Simulation summary

[RPBE//r2SCAN+rVV10] clean stepped Si(001)-2×1 with rebonded SB steps, reaction PH3(g) → PH2* + H* (dissociative adsorption) at the two atoms of the upper terrace's last dimer (bare Si and bare Si), 4.73 nm² cell (remark: not checked against measurements; a bare dimer is flat rather than buckled in some state; the steps were kept buckled, though a level form with spins is lower in some methods): adsorption energy before reaction (negative if bound) = -0.74 eV